We ran r2SCAN+rVV10 on TeSO₄ [C2/c] and found that its per-atom electron population of the occupied Te(5s) states is 1.4, its occupied Te 5s band center relative to the valence band maximum is -8.45 eV, its per-atom electron population of the occupied Te(5p) states is 1.9, its occupied Te 5p band center relative to the valence band maximum is -4.16 eV, its per-atom electron population of the occupied S(3p) states is 2.2 and its occupied S 3p band center relative to the valence band maximum is -5.46 eV.

We ran r2SCAN meta-GGA on Mn₁₂U₂P₇ [P6̄] and found that its per-atom electron population of the occupied U(6d) states is 3.1, its per-atom electron population of the occupied U(5f) states is 3.0, its barycentre of the filled part of the U 5f band referenced to the Fermi energy is -0.72 eV, its per-atom electron population of the occupied Mn(3d) states is 5.8, its barycentre of the filled part of the Mn 3d band referenced to the Fermi energy is -2.79 eV and its per-atom electron population of the occupied P(3p) states is 3.9.

When ordered Sr₀.₇₅Ca₀.₂₅Si₂ [R32] is calculated with r2SCAN meta-GGA, the per-atom electron population of the occupied Si(3p) states is 3.3 and the barycentre of the filled part of the Si 3p band referenced to the Fermi energy is -3.65 eV.

We ran r2SCAN meta-GGA on Al₂Rh₃La₅ [I2₁3] and found that its per-atom electron population of the occupied La(5d) states is 2.2, its barycentre of the filled part of the La 5d band referenced to the Fermi energy is -2.05 eV, its per-atom electron population of the occupied La(4f) states is 0.2, its barycentre of the filled part of the La 4f band referenced to the Fermi energy is -1.80 eV, its per-atom electron population of the occupied Rh(4d) states is 8.3 and its barycentre of the filled part of the Rh 4d band referenced to the Fermi energy is -2.76 eV.

We ran r2SCAN meta-GGA on Ni₄Nb₅As₄ [I4/m] and found that its per-atom electron population of the occupied As(4p) states is 3.6 and its barycentre of the filled part of the As 4p band referenced to the Fermi energy is -5.32 eV.

We ran r2SCAN meta-GGA on U₃ThTl₂O₁₂ [R3̄m] and found that its per-atom electron population of the occupied Th(5f) states is 0.6, its occupied Th 5f band center relative to the valence band maximum is -1.59 eV, its per-atom electron population of the occupied U(6d) states is 1.6, its occupied U 6d band center relative to the valence band maximum is -3.08 eV, its per-atom electron population of the occupied U(5f) states is 2.4 and its occupied U 5f band center relative to the valence band maximum is -1.75 eV.

When C₈H₆N₂O₂ [P1̄] is calculated with r2SCAN+rVV10, the per-atom electron population of the occupied N(2p) states is 3.8 and the occupied N 2p band center relative to the valence band maximum is -4.50 eV.

We ran r2SCAN+rVV10 on PaTl₂NaTe₄ [P2/m] and found that its per-atom electron population of the occupied Tl(6s) states is 1.9, its occupied Tl 6s band center relative to the valence band maximum is -4.88 eV, its per-atom electron population of the occupied Tl(6p) states is 1.1, its per-atom electron population of the occupied Pa(6d) states is 2.9, its per-atom electron population of the occupied Pa(5f) states is 1.7 and its occupied Pa 5f band center relative to the valence band maximum is -1.23 eV.